First-principles data

| Compound | Space group | System | Functional | Remark | Result |
|---|---|---|---|---|---|
| rock-salt ScSe | Fm-3m | -0.75% biaxial strain in the (110) plane | SevenNet-l3i5 (machine-learned potential) | - | energy relative to the unstrained structure 0.808 meV/atom; half-trace of the in-plane stress tensor (compression negative) -0.846 GPa |
| SrHOCl | #186 | - | DFT-r2SCAN | - | softest optical mode frequency at q = 0 (negative if unstable) 48.11 1/cm; average high-frequency dielectric constant 2.635; long-wavelength refractive index n_∞ averaged over polarisation directions 1.623; signed birefringence (n_ε − n_ω) -0.019 |
| Pt₅GaP | #123 | -4.5% uniaxial strain parallel to [110] | SevenNet-l3i5 (machine-learned potential) | without LO-TO splitting | highest Γ-point phonon frequency 337 1/cm |
| ScMoB₂ | #38 | - | SevenNet-l3i5 (machine-learned potential) | - | average volume per atom 11.5 Å³/atom |
| Hf₂AgCu | #99 | - | TM | - | average volume per atom 17.7 Å³/atom |
| V2Ti2CN | Pm | - | DFT-PBEsol | doubtful: it relaxed to a cell whose proportions differ from the given one's by over 8% | density of states within about 0.2 eV of the Fermi energy 0.567 states/eV per atom; isotropic shear modulus μ (Hill approximation) 108.4 GPa; E_Hill 279.6 GPa; direction-averaged Drude plasma frequency 2.770 eV; (ρλ)_avg over directions 16.49 10⁻¹⁶ Ω m²; Poisson's ratio (Voigt–Reuss–Hill average) 0.289 |
| Nb₆Cd₃Ag | #38 | - | DFT-HSE06 | - | computed E_gap 0.00 eV |
| Ba₃SiSeS₃O | #160 | - | MACE-MPA-0 (machine-learned potential) | - | E_form -1.88 eV atom⁻¹ |
| CaAl2SiSn | P3m1 | - | DFT-r2SCAN | - | E_form -0.29 eV atom⁻¹ |
| AcZn₂PN₄ | #121 | - | SCAN0 | - | computed direct band gap 4.071 eV |
| Sn₄CGe₃ | #115 | - | DFT-PBEsol | - | E_form 0.37 eV atom⁻¹ |
| Rb3RhF6 | R-3 | - | DFT-r2SCAN | - | average volume per atom 18.7 Å³/atom |